## splitting of chemisorbed Ir(CH2CCH2) into a iridium adatom and adsorbed CH2CCH2 on Ir(211)
optB88-vdW//rev-vdW-DF2 results
remark: the same calculation in rev-vdW-DF2 missed its lab check
activation barrier from the adsorbed reactant: 0.84 eV

## free-standing wurtzite (P6_3mc) ZnO(0001) slab with 3 cation layers, 2×2 cell, with 2 × (F⁻ added on the positive face and H⁺ added on the negative face) per 36 Å² cell
r2SCAN+rVV10 results
remark: not checked against measurements
surface energy (mean of both faces, relative to the crystal and free HF at 0 K): 0.4 J/m²
energy relative to the bulk wurtzite (P63mc) phase and free HF at 0 K: 168.5 meV per cation

## H-terminated Si(001)-(2×1) with one subsurface Ge atom directly below the reaction site, reaction Si3H8(g) + H* → SiH3* + Si2H6(g) (exchange with a surface group; the molecule's Si atom gives one of its own H atoms to the leaving group, and takes the surface's) at a surface Si atom, 2.36 nm² cell
ωB97M-V//r2SCAN+rVV10 with a CCSD(T) cluster correction results
remark: not checked against measurements; a higher saddle may lie on the way; a lower path may exist
activation barrier (from the adsorbed state): 2.06 eV
transition-state energy (relative to the separated reactants): 1.46 eV
reverse barrier (from the adsorbed products): 2.14 eV
overall barrier (largest rise from any state to a later one, desorption included): 2.06 eV

## Σ7(321)[-111] symmetric tilt GB of CsCl-type NiAl with Ni replacing Al, 3.26 solute atoms per nm²
r2SCAN results
shortest Ni-Ni distance: 2.38 Å
shortest Ni-Al distance: 2.41 Å
Bader charge of the Ni solute: -0.75 e
expansion normal to the boundary, relative to the clean one: -0.15 Å

## one N2 molecule on a defect-free, unsupported hexagonal SiO2 bilayer membrane
transition-state theory on rev-vdW-DF2 on r2SCAN+rVV10 geometries results
remark: not checked against measurements; rough, by a factor of ten or more; no tunnelling
log10 of the rate of crossing the barrier through the sheet in s⁻¹ (per opening, from the gas at 1 bar, 25 °C): -9.5
log10 of the rate of crossing the barrier through the sheet in s⁻¹ (per opening, from the gas at 1 bar, 400 °C): -1.4

## gaseous MoOCl2, name: dichlorooxomolybdenum
ωB97M-V//ωB97X-D3(BJ) results
Mo 4d share of the extra electron's orbital in the relaxed anion: 74 %
Mo 5s share of the extra electron's orbital in the relaxed anion: 20 %
root-mean-square radius of the extra electron's orbital in the relaxed anion: 1.5 Å

## Si(100)-(2×1):H with one H per dimer atom, reaction Si-H* + PCl3 → Si-Cl* + PHCl2, 1.18 nm² cell, gas at 10 Pa
transition-state theory on optB88-vdW//r2SCAN+rVV10 results
remark: r2SCAN+rVV10 missed its lab check on sticking probabilities
log10 of the net rate per site in s⁻¹, ignoring competing reactions (150 °C): -7.8
log10 of the net rate per site in s⁻¹, ignoring competing reactions (250 °C): -6.2
log10 of the net rate per site in s⁻¹, ignoring competing reactions (350 °C): -5.1
log10 of the net rate per site in s⁻¹, ignoring competing reactions (450 °C): -4.3

## amorphous phase of In-Ga-Zn-O with 3:1:2 cation stoichiometry, O atom (bonded to 2 In, 1 Ga and 1 Zn; to 1 In, 1 Ga and 1 Zn without the defect; 3.99 Å from the defect) at an O vacancy holding two H (charge +2; as one H on metal and a hydroxyl; the missing O was bonded to 1 In, 1 Ga and 2 Zn; nearest metals Zn at 1.7 Å, Ga at 2.0 Å, Zn at 2.1 Å, In at 3.0 Å and Ga at 3.4 Å)
HSE06 on r2SCAN geometries results
remark: such values missed their lab check; a learned potential made the glass; includes a lasting rearrangement of the glass
quadrupole coupling C_Q of ¹⁷O: 4.50 MHz